{"formula": "K2TaBr6", "sg": "P21/c", "xc": "r2SCAN+rVV10", "maximum spin polarization of the current over all directions [%]": 0.0, "largest altermagnetic splitting between spin-up and spin-down bands [eV]": 0.00, "mean altermagnetic spin-splitting energy ⟨ΔE⟩ [eV]": 0.000, "energy by which the lowest altermagnetic ordering is favored over its best non-AM competitor [meV per magnetic atom]": -5.4}
{"formula": "OsF4", "sg": "Fdd2", "xc": "r2SCAN+rVV10", "maximum spin polarization of the current over all directions [%]": 0.0, "largest altermagnetic splitting between spin-up and spin-down bands [eV]": 0.00, "mean altermagnetic spin-splitting energy ⟨ΔE⟩ [eV]": 0.000, "energy by which the lowest altermagnetic ordering is favored over its best non-AM competitor [meV per magnetic atom]": -12.2}
{"formula": "CrVF4", "sg": "P2_1/c", "xc": "r2SCAN+U", "maximum spin polarization of the current over all directions [%]": 0.0, "largest altermagnetic splitting between spin-up and spin-down bands [eV]": 0.00, "mean altermagnetic spin-splitting energy ⟨ΔE⟩ [eV]": 0.000, "energy by which the lowest altermagnetic ordering is favored over its best non-AM competitor [meV per magnetic atom]": -4.6}
{"formula": "LiVO2", "sg": "I41/amd", "xc": "r2SCAN+U", "maximum spin polarization of the current over all directions [%]": 0.0, "largest altermagnetic splitting between spin-up and spin-down bands [eV]": 0.00, "mean altermagnetic spin-splitting energy ⟨ΔE⟩ [eV]": 0.000, "energy by which the lowest altermagnetic ordering is favored over its best non-AM competitor [meV per magnetic atom]": -3.9}
{"formula": "Tl2Cu3Pd2PtO8", "sg": "Pmm2", "xc": "r2SCAN+rVV10", "maximum spin polarization of the current over all directions [%]": 0.0, "largest altermagnetic splitting between spin-up and spin-down bands [eV]": 0.00, "mean altermagnetic spin-splitting energy ⟨ΔE⟩ [eV]": 0.000}
{"formula": "AgCoF3", "sg": "Imma", "xc": "r²SCAN", "maximum spin polarization of the current over all directions [%]": 0.0, "largest altermagnetic splitting between spin-up and spin-down bands [eV]": 0.00, "mean altermagnetic spin-splitting energy ⟨ΔE⟩ [eV]": 0.000, "energy by which the lowest altermagnetic ordering is favored over its best non-AM competitor [meV per magnetic atom]": -24.1}
{"formula": "KMnH3", "sg": "Cmcm", "xc": "r²SCAN", "maximum spin polarization of the current over all directions [%]": 0.0, "largest altermagnetic splitting between spin-up and spin-down bands [eV]": 0.00, "mean altermagnetic spin-splitting energy ⟨ΔE⟩ [eV]": 0.000}
{"formula": "Ba2ScWO6", "sg": "R-3m", "xc": "r2SCAN+U", "maximum spin polarization of the current over all directions [%]": 0.0, "largest altermagnetic splitting between spin-up and spin-down bands [eV]": 0.00, "mean altermagnetic spin-splitting energy ⟨ΔE⟩ [eV]": 0.000}
{"formula": "Fe4SiO5(PO4)F", "sg": "Pmn2_1", "xc": "r2SCAN+U", "maximum spin polarization of the current over all directions [%]": 0.0, "largest altermagnetic splitting between spin-up and spin-down bands [eV]": 0.00, "mean altermagnetic spin-splitting energy ⟨ΔE⟩ [eV]": 0.000, "energy by which the lowest altermagnetic ordering is favored over its best non-AM competitor [meV per magnetic atom]": -4.9}
{"formula": "Cs2VTe3", "sg": "C2/m", "xc": "r2SCAN+rVV10", "maximum spin polarization of the current over all directions [%]": 0.0, "largest altermagnetic splitting between spin-up and spin-down bands [eV]": 0.00, "mean altermagnetic spin-splitting energy ⟨ΔE⟩ [eV]": 0.000}
{"formula": "LiOsF6", "sg": "R-3", "xc": "r²SCAN", "maximum spin polarization of the current over all directions [%]": 0.0, "largest altermagnetic splitting between spin-up and spin-down bands [eV]": 0.00, "mean altermagnetic spin-splitting energy ⟨ΔE⟩ [eV]": 0.000}
{"formula": "FeN", "sg": "P4_2/mmc", "xc": "r²SCAN", "maximum spin polarization of the current over all directions [%]": 36, "largest altermagnetic splitting between spin-up and spin-down bands [eV]": 1.73, "mean altermagnetic spin-splitting energy ⟨ΔE⟩ [eV]": 0.608, "energy by which the lowest altermagnetic ordering is favored over its best non-AM competitor [meV per magnetic atom]": 0.9}